Calculated properties

compound, symmetry, case, method, remark, result
polar orthorhombic (Pca21) Hf0.5Zr0.5O2 with Ce on 12.5% of the cation sites, -, "(111) film at 0% biaxial strain, one quasi-random Hf14Zr14Ce4O64 cell, uniform polarization reversal with the polar and spacer layers swapping roles", r2SCAN+rVV10, not checked against measurements, "ferroelectric switching barrier 39.9 meV per formula unit; energy of the switched state referenced to the as-built state, dopants staying on the same sites 5.1 meV per formula unit; ferroelectric polarization Ps along c, half of the total reversal 2P_s 48.0 μC cm⁻²; spontaneous polarisation normal to the film surface, Ps,⊥ 28.0 μC cm⁻²"
WS2, -, "recoiling S atom, 2H polytype, bonded to 3 W, 150-atom cell at 0 K, at r2SCAN+rVV10's lattice, kicked along [-1 0.24 0.76 0.03], 38° from pointing at a bonded neighbour, on a line that passes 0.9 Å from the S atom 3.0 Å ahead, one trajectory after a recoil of 20.6 eV", r2SCAN molecular dynamics, -, residual S vacancy count 1; residual W vacancy count 0.00; final count of defect atoms (interstitials + shifted atoms + antisites) 2; number of replacement atoms (excluding antisites) 0.00; final displacement of the primary knock-on atom 4.6 Å
gas-phase OA reaction Rh(C2H4)(acac) + HBr → RhH(C2H4)(acac)Br, -, acac: acetylacetonate, PBE0-D3(BJ)//ωB97X-D3(BJ), the same calculation in ωB97M-V missed its lab check on transition metals' reaction enthalpies, enthalpy of reaction at 298 K -140.0 kJ mol⁻¹
a-GaZnO (Ga:Zn = 1:5), -, "Zn atom (bonded to 3 O; to 4 O without the defect; 3.24 Å from the defect) at interstitial H (charge -1; as H on metal; nearest metals Zn at 1.6 Å, Ga at 1.7 Å, Ga at 3.1 Å, Zn at 3.2 Å and Zn at 3.4 Å)", r²SCAN, such values missed their lab check; a learned potential made the glass; usually not the lowest form at this charge, ⁶⁷Zn NMR quadrupolar coupling parameter C_Q 58.8 MHz; electric-field-gradient (EFG) asymmetry η 0.28
amorphous Ni45Al30C25, -, melt-quenched, LDA on PBEsol geometries, some light atoms bonded to each other; not fully relaxed; a learned potential made the glass, Fermi-level density of states 0.35 states/(eV atom)
hydroxylated β-Ga2O3(010) with 5.8 terminal and 5.8 bridging OH/nm², -, "reaction O-H* + In(NMe2)3 → O-In(NMe2)2* + HNMe2 (first ligand exchange), 1.37 nm² cell", r2SCAN+rVV10, "this method missed its lab check on barriers; a barrierless path may exist; a more strongly bound state lies off this path; the path ends above the lowest product, and the step's own rise may be far lower", "energetic span δE, max(Ej − Ei) with state j after state i, desorption included 0.46 eV"
CoSi2, Fm-3m, "random substitution of silicon by antimony, 12.1 per 100 lattice sites, or 18% of the Si sites", GGA-PBEsol, -, "root-mean-square displacement of atoms from their ideal lattice positions 0.15 Å; peak principal strain w.r.t. the perfect crystal of equal volume, any cell, error up to 2 percentage points 0.9 %"
Si(100)-(2×1)-H phase with all dimers doubly occupied as H–Si–Si–H, -, "band of the antisymmetric C-H stretch of CH3 bonded to C (12 modes per cell) at the reacting site after the step Si-H* + Hf(NEt2)4 → Si-Hf(NEt2)3* + HNEt2, 1.2 nm² cell", r2SCAN+rVV10, the product may have lower forms, lowest harmonic frequency in the band 3081 cm^-1; ω_harm (highest mode of the band) 3113 cm^-1
HfO2, -, "Hf primary knock-on atom (PKA), monoclinic baddeleyite structure, axes a < b < c, β = 99°, bonded to 7 O, 192-atom cell at 0 K, kicked about 3° off the line of one of its bonds, away from that neighbour, 16° from pointing at a bonded neighbour, 68° from the c axis, on a line that passes 0.6 Å from the O atom 2.1 Å ahead, one trajectory after a recoil of 61.6 eV", HSE06 on r2SCAN geometries, not checked against measurements, max. PE over trajectory frames (perfect lattice taken as zero) 42.71 eV
chlorine loss from adsorbed SiCl3N(CH3)2 (SiCl3N(CH3)2* → SiCl2N(CH3)2* + Cl*) on the Mo/Si-terminated (110) slab of tetragonal MoSi2, -, -, RPBE//rev-vdW-DF2, "no saddle was found on the path; the reactant is unbound in this method, so this means little", energy of the highest point on the proposed path relative to the adsorbed reactant 0.00 eV
first intermediate in the aqueous cleavage of the Si-O bond of Si(OH)F2-OSi(OH)3 (a cluster model of SiO2) by HF with HCl, -, "3 further explicit waters, etchant at 1 mol/L, its parts already together, associative path; at this point: adduct", ωB97M-V/SMD//B3LYP-D4, -, WBI(Si–O_leaving) 0.66; central Si atomic charge (IAO) 2.02 e; IAO charge on the leaving O -1.02 e
cuprite (Cu2O), -, "V_Cu–Mg_Cu, in its lowest form at each charge", DD-r2SCAN, not checked against measurements, "P_min (q = 0), lowest principal value of the elastic dipole tensor Pij (P > 0 for expansion) -18.5 eV; second-largest principal component of the elastic dipole tensor for charge state 0 (positive if the defect expands the lattice) -13.9 eV; largest eigenvalue of the defect force-dipole tensor at charge 0 (positive when the defect expands the lattice) -12.6 eV"
rhombohedral YOF, R-3m, Bi on Y's site, HSE, a charge may not be stable, "zero-phonon transition energy for electron capture by the q = +1 defect 5.35 eV; Franck–Condon shift for electron capture at charge +1 1.21 eV; ⟨ħω⟩ (e⁻ capture, initial q = +1) 64 meV; HR factor S, lower limit (e⁻ capture, charge state +1) 18.9; classical barrier for nonradiative electron capture in the +1 charge state 3.55 eV; PL peak position for radiative electron capture by the +1 charge state 4.14 eV"
HfO2 in the centrosymmetric orthorhombic Pbcn structure with yttrium substituting for 3.12% of the cations and hydrogen for 1.56% of the anions, -, "stress-free, one quasi-random Hf31YO63H cell", GGA-PBEsol, not checked against measurements, calculated band gap (counting any defect levels) 4.70 eV
"1.4×10²¹ cm⁻³ S-doped GaAlAs2 (P-4m2 host, As-site dopant fraction 6.25%)", -, "ordered alloy, periodic array of neutral dopants, at the undoped r2SCAN lattice, no spin-orbit coupling", LAK on r2SCAN geometries, not checked against measurements, no. of mobile electrons per dopant atom 1
amorphous phase of In-Ga-Zn-O with 5:1:6 cation stoichiometry, -, "O atom (bonded to 2 In and 2 Zn; to 1 In and 3 Zn without the defect; 2.56 Å from the defect) at an O vacancy holding two H (charge 0; as two H on metals; the missing O was bonded to 1 In and 2 Zn; nearest metals Zn at 1.9 Å, In at 2.1 Å, Zn at 2.1 Å, Zn at 2.8 Å and Zn at 3.0 Å)", LAK on r2SCAN geometries, "such values missed their lab check; a learned potential made the glass; includes a lasting rearrangement of the glass; the sign means little, as η is near 1", electric quadrupole coupling constant C_Q of the O-17 nucleus -1.50 MHz
hexagonal BN, -, "N_B–Mg_B, at the measured lattice, charge 0, spin 1/2, about C1 symmetry, nucleus: B with 3 N at 1.44 to 1.47 Å, 2.46 Å from the atom with the most spin", HSE, in a test radical the isotropic part was over 25% off the all-electron value, isotropic hyperfine parameter a for ¹¹B -1.44 MHz; ¹¹B anisotropic hyperfine constant b (A∥ = a + 2b) 2.24 MHz
a-SiO2 terminated by OH at an areal density of 4.1 nm⁻², -, "band of the bend of OH bonded to Si (mixed with the motion of the slab's own bonds; Si-O stretch of OH bonded to Si; one mode per cell) at the reacting site before the step O-H* + SiMe3(OEt) → O-SiMe3* + EtOH, 1.5 nm² cell", rev-vdW-DF2, "not checked against measurements; one small patch, and a learned potential made the glass; less sure, as it couples to atoms that were held", IR intensity per cell with the field normal to the surface 72 km/mol
6-layer WSe2 in the AbA/BcB/AbA/BcB/CaC/AbA stacking order, -, "sites lettered from the bottom, anions in capitals", optB86b-vdW, not checked against measurements, "cell parameter a (kept at the isolated-layer value) 3.297 Å; electrostatic potential offset between vacuum plateaus (top minus bottom) -152.0 mV; P_2D (out of plane, positive upward) -1.346 pC/m"
a-InZnO (In:Zn = 5:1), -, "O atom (neighbours In at 2.12 Å (which has 5 O), In at 2.17 Å (5 O), In at 2.22 Å (6 O)), defect-free, quenched sample 6, 1 eV broadening, energy scale calibrated to ZnO's measured peak", r2SCAN with a full core hole, such values missed their lab check; a learned potential made the glass, O K-edge absorption onset at a cross section of 0.25 Mb 531.33 eV; center of gravity of the O K-edge absorption from 528 to 548 eV 537.84 eV; 1st peak energy in O K-XANES (of 2 peaks) 533.1 eV; O K-edge absorption peak energy (2nd of 2 peaks) 539.1 eV
amorphous phase of In-Ga-Zn-O with 1:1:4 cation stoichiometry, -, "Zn atom (bonded to 4 O; 2.49 Å from the defect) at an O vacancy holding two H (charge +2; as one H on metal and a hydroxyl; the missing O was bonded to 2 In and 2 Zn; nearest metals In at 1.9 Å, Zn at 2.1 Å, Zn at 2.2 Å, Ga at 3.1 Å and In at 3.2 Å)", LAK on r2SCAN geometries, such values missed their lab check; a learned potential made the glass, ⁶⁷Zn NMR quadrupolar coupling parameter C_Q 19.3 MHz
Mo, Im-3m, "(100) cleavage with Mg replacing Mo atoms at the fracture plane, 2.52 Mg per nm² or 1 per 4 primitive cells of the plane, neutral cell, cut between atomic planes 1.58 Å apart", r²SCAN, not checked against measurements; r2SCAN probably overstates the clean faces' magnetism, relaxed work of separation W_sep (both surfaces combined) 5.88 J/m²
clean Ta(110) surface, -, "Cl atom (bonded to 4 Ta of the surface) of reacted MoCl5 (split into Mo (on Ta) and 5 × Cl (on Ta)), coverage 0.81 per nm²", r2SCAN+rVV10, other products may be lower, shortest Cl–Ta_surf bond distance 2.50 Å; maximum Cl–Ta bond distance to the substrate 2.94 Å; perpendicular height above the outermost heavy atom of the adsorbate-free substrate 1.9 Å
atomic Al adsorbed on Al-terminated RuAl(100) precovered with 14.9 Al per nm², -, 1.07 nm² cell, rev-vdW-DF2, the layer is metastable, shortest adsorbate-surface Al-Al bond length 2.71 Å